Computed values

Q: What does optPBE-vdW give for the point defect Nb_Si in CdI2-type SiS2 (sublattice concentration 1/9)?
A: The substitutional energy is -0.48 eV.